First-principles data

Task: estimate the ωB97M-V//ωB97X-D3(BJ) result for gaseous Me2SO2 (name: dimethyl sulfone) (remark: the ion is at best metastable).
Answer: O 2p AO contribution to the excess-electron MO (fragmented anion) 52 %, S 3p AO contribution to the excess-electron MO (fragmented anion) 20 %, C 2p AO contribution to the excess-electron MO (fragmented anion) 8 %, S 3s AO contribution to the excess-electron MO (fragmented anion) 8 %, contribution from outside the free atoms' occupied shells to the added electron's orbital in the fragmented anion 7 % and rms radius of the added electron's orbital after fragmentation of the anion 1.7 Å